compound & symmetry & case & theory & result \\
\hline
Ag4ZnGa3O8 & R-3m & - & r²SCAN & net magnetization 0.00 Bohr magnetons per atom \\
ordered CoSe$_{0.5}$S$_{1.5}$ & Pm, monoclinic & face: (0 0 1) & the study of a magnetic slab (r²SCAN) & m$_{surf}$ − m$_{bulk}$ for the most magnetic element 0.04 μB \\
Al$_{3}$Ag & Pm$\bar{3}$m, cubic & - & r²SCAN+rVV10 & average volume per atom 16.4 Å³/atom \\
CsBiO2 & Pbcm & - & r²SCAN+rVV10 & shear modulus of elasticity 11 GPa; Young's modulus (Y) 28 GPa \\